reduced-density amorphous InGaZnO4 (ρ = 4.75 g cm⁻³), In atom (with a share of the trapped electrons; neighbours O at 2.17 and 2.22 Å; nearest metal Zn at 3.21 Å; 3.54 Å from the defect) at interstitial H (charge -1; as a hydroxyl; nearest metals Ga at 2.4 Å, Ga at 2.5 Å, Zn at 2.5 Å, Zn at 3.2 Å and In at 3.4 Å) / r2SCAN (remark: not checked against measurements; a learned potential made the glass; metals trap two of the electrons, and in HSE06 such forms are almost never as stable as charge +1; includes a lasting rearrangement of the glass; without the cell's charged background, about 0.2 eV higher per unit of positive charge; with the core hole its sign may differ) / initial-state ΔBE(In 1s) vs. the In mean in the defect-free film: -0.15 eV / initial-state indium 1s core-electron binding energy minus that of the same atom without the defect: -0.67 eV